Simulation summary

Formula & Symmetry & Method & DOS within ~0.4 eV of E$_{F}$ [states/eV per atom] \\
\hline
Ca$_{2}$HfTaN$_{4}$ & P2/m, No. 10 & DFT-HSE06 & 0.170 \\